Simulation summary

According to r2SCAN, InSn (P4/mmm) (uniaxial strain ∥ [100]: +1%) (remark: doubtful: the k-mesh, or the interpolation on it, may be too coarse; without LO-TO splitting) has a top zone-centre optical mode of 81 1/cm.
At the r2SCAN level, Sc5Ir (C2/m) shows a D_calc of 5.205 g/cm^3, an average nearest-neighbour interatomic distance of 2.824 Å, a unit-cell edge length a of 11.17 Å, a b-axis lattice constant of 3.359 Å, a lattice parameter c of 7.646 Å and an angle between the a and c axes of the conventional cell of 111.9 °.